{"compound": "Ag2In2TeSe3", "space_group": "C2", "method": "DFT (r2SCAN)", "λ (r2SCAN, 0.1 holes/atom)": 0.36, "logarithmic average frequency of the Eliashberg function α²F(ω) from r2SCAN with 0.1 doped holes per atom [meV]": 6.4, "Tc (anisotropic, r2SCAN, 0.1 holes/atom) [K]": 0.1, "superconducting critical temperature Tc at a hole concentration of 0.1 per atom in r2SCAN [K]": 0.1}
{"compound": "tetragonal ScHS", "space_group": "I4₁md, No. 109", "method": "DFT (r2SCAN)", "λ (r2SCAN, 0.1 holes/atom)": 0.85, "logarithmic average frequency of the Eliashberg function α²F(ω) from r2SCAN with 0.1 doped holes per atom [meV]": 34.6, "Tc (anisotropic, r2SCAN, 0.1 holes/atom) [K]": 20.9, "superconducting critical temperature Tc at a hole concentration of 0.1 per atom in r2SCAN [K]": 19.8}